Calculated properties

[GGA-PBEsol] PbSiGe₂ (No. 25), -1.6% uniaxial strain along [100]: longest Si bond length in the first coordination shell = 2.635 Å, average transverse strain = 0.442 %
[WC] TiGeSi (C2/c): density of states N(E) averaged over approximately EF ± 0.2 eV = 0.360 states/eV per atom